| Crystal | Symmetry | Case | Functional | Remark | Average Fermi velocity [×10⁵ m/s] |
|---|---|---|---|---|---|
| Au₂HfAl | No. 225 | r2SCAN structure | LAK | the lattice has imaginary phonons at 295 K in one or more functionals | 9.99 |
| BaMo₃Se₃ | No. 176 | r2SCAN structure | HSE06 | - | 6.89 |
| CaNiGa₂ | No. 63 | r2SCAN structure, axes a < c < b | PBEsol | - | 6.17 |
| CsCu₄Se₃ | No. 123 | r2SCAN structure | LAK | - | 2.94 |
| Lu₃Os | No. 62 | r2SCAN structure, axes c < a < b | LAK | - | 2.93 |
| Ca₃Ag₈ | No. 229 | r2SCAN structure | r²SCAN + SOC | - | 5.79 |
| CaRh₂P₂ | No. 139 | r2SCAN structure | LAK | - | 3.77 |
| Chevrel phase InMo6Se8 | R-3 | r2SCAN structure | r²SCAN + SOC | - | 1.57 |
| L12 YPd3 | Pm-3m | r2SCAN structure | r²SCAN + SOC | - | 7.42 |
| B20 AuBe | - | r2SCAN structure | PBEsol | - | 7.26 |
| Nb2InC MAX phase | P63/mmc | r2SCAN structure | PBEsol | - | 5.13 |
| Zr₅AlPb₃ | No. 193 | r2SCAN structure | r2SCAN | - | 3.39 |
| Hf2In5 | P4/mbm | r2SCAN structure | r²SCAN + SOC | - | 4.93 |
| IrO2 | P42/mnm | r2SCAN structure | r²SCAN + SOC | - | 3.15 |
| Nb₅Si₃B | No. 193 | r2SCAN structure | HSE06 | - | 4.81 |
| Y₅Ru₂ | No. 15 | r2SCAN structure, axes b < c < a | HSE06 | - | 2.61 |
| hafnium triiodide (HfI₃) | No. 193 | r2SCAN structure | r²SCAN + SOC | without dispersion, so weakly bound layers or chains may lie too far apart | 6.46 |
| YNiSn | No. 62 | r2SCAN structure, axes b < a < c | PBEsol | - | 4.12 |
| Ir₂ZnB₂ | No. 139 | r2SCAN structure | LAK | - | 6.38 |
| hexagonal YPdAl | P-62m | r2SCAN structure | r²SCAN + SOC | - | 4.81 |
| CaCuP | No. 194 | r2SCAN structure | r2SCAN | its Fermi surface is small, so slight doping could change this greatly; it has a gap, or nearly one, in some functional, so may be no metal | 2.86 |
| D024 ZrPt₃ | - | r2SCAN structure | r2SCAN | - | 5.92 |
| BaMg₄Si₃ | No. 123 | r2SCAN structure | r²SCAN + SOC | - | 3.98 |
| NaSi₆ | No. 63 | r2SCAN structure, axes a < b < c | r2SCAN | - | 7.44 |
| Ca3Ga5 | Cmcm | r2SCAN structure, axes a < b < c | HSE06 | - | 6.40 |
| Nb3S4 | P63/m | r2SCAN structure | PBEsol | - | 2.30 |
| Y4PtGa12 | Im-3m | r2SCAN structure | PBEsol | - | 6.60 |
| ScCu₂ | No. 139 | r2SCAN structure | LAK | - | 6.39 |
| Sc₃RhC₄ | No. 12 | r2SCAN structure, axes c < a < b | PBEsol | - | 3.18 |
| RbTe₆ | No. 15 | r2SCAN structure, axes b < a < c | PBEsol | without dispersion, so weakly bound layers or chains may lie too far apart | 12.1 |
| YMg₄Cu | No. 65 | r2SCAN structure, axes c < a < b | r2SCAN | - | 5.30 |
| Lu5Au2Te2 | Cmce | r2SCAN structure, axes b < c < a | LAK | without dispersion, so weakly bound layers or chains may lie too far apart | 1.95 |